Calculated properties

Formula  Space group  Case  Functional  Remark  Result
Pb2SSe  Pmmm  Cl substituting for Se (site 2 of 2), 1 in 6  PBEsol  -  substitutional energy -0.27 eV
Ca$_2$HfPt$_4$Ga$_3$ intermetallic  P-4m2  neutral C interstitial, relative to the pure elements, supercell of 30 atoms  optB88-vdW  doubtful: it includes the strain energy of another functional's geometry  E$_{form}$ 1.32 eV
VMo$_3$ intermetallic  -  (010)-oriented slab, parent-cubic {110} orientation, thickness of about 9 Å, with replacement of the outermost vanadium by titanium  PBEsol  -  E$_{vac}$ − E$_F$ 4.66 eV
Nb2Co3Cu  R-3m  neutral Cu-on-Co antisite, 24-atom cell  r2SCAN  -  electronic density of states near the Fermi level (within about 0.4 eV) 1.277 states/eV per atom
YPdAs  P63mc  (11-20) surface, 8.6 Å film  HSE06  -  computed E$_g$^dir 0.802 eV
LuAlO3  Imma  neutral Li interstitial, 40-atom cell, from the pure elements  optB88-vdW  doubtful: it includes the strain energy of another functional's geometry  E$_{form}$ 4.21 eV
Ca$_2$Mg$_3$La intermetallic  P4/mmm  (110) surface plane, 11.0 Å thick film  LDA  doubtful: it includes the strain energy of another functional's geometry  E$_{surf}$ 0.72 J m⁻²
Co$_3$LiGa$_2$ intermetallic  P4/mmm  -  r2SCAN  doubtful  elastic stiffness constant C$_{13}$ 96.32 GPa; elastic stiffness constant C$_{33}$ 279.5 GPa; elastic stiffness constant C$_{44}$ 80.84 GPa; maximum atom-resolved spin moment 1.543 μ_B; ν (Hill average) 0.355